According to r2SCAN, the (101) surface of Mg3Rh2Cu [P4/mmm] (11.9 Å film) has a mean distance to the nearest neighbour of 2.606 Å, a distance between the film's outermost nuclei of 10.76 Å and a shortest distance between two atoms of 2.515 Å.